Calculated properties

crystal & symmetry & case & theory & remark & A_iso(¹⁷⁷Hf) [MHz] & dipolar ¹⁷⁷Hf hyperfine coupling constant T (A∥ = a_iso + 2T) [MHz] \\
\hline
monoclinic HfO2 & P21/c & Zr on Hf's site next to interstitial Cu, charge 0, spin 1/2, about C1 symmetry, nucleus: Hf with 7 O at 2.04 to 2.28 Å, 3.45 Å from the atom with the most spin & DD-PBE0 on HSE06 geometries & hardly checked against measurements for such a metal; this charge is never the stable one; the isotropic part lacks core polarization & 39.2 & 1.15 \\